First-principles data

PBEsol run on KHgBiBr3Cl3 (P1) (remark: doubtful: it relaxed to a cell whose proportions differ from the given one's by over 8%) finished: formation energy from the elements = -1.1 eV per atom
WC run on Cd3Be3Se4Te2 (P3m1) (remark: doubtful: it includes the strain energy of another functional's geometry) finished: formation energy from the elements = -0.5 eV per atom
HSE06 run on CaP4 (P21/c, monoclinic) finished: formation energy from the elements = -0.6 eV per atom
PBEsol run on MgCaGe (P63/mmc, hexagonal) finished: formation energy from the elements = -0.5 eV per atom